Compound	System	Functional	Remark	Cl 2p3/2 binding energy shift relative to Cl bonded to Si in gas-phase Si2Cl6 [eV]	Initial-state contribution to the Cl 2p3/2 core-level shift relative to Cl bonded to Si in gas-phase Si2Cl6 [eV]	Final-state relaxation contribution to the Cl 2p3/2 chemical shift from chlorine bonded to silicon in the free Si2Cl6 molecule [eV]
clean monoclinic HfO2(-111) surface	Cl atom (bonded to Si; one of 3 alike) of intact adsorbed Si2Cl6, coverage 0.76 per nm²	r2SCAN ΔSCF on r2SCAN+rVV10 geometries	not checked against measurements; at best metastable, as a reacted form is lower	-1.69	-0.68	-1.01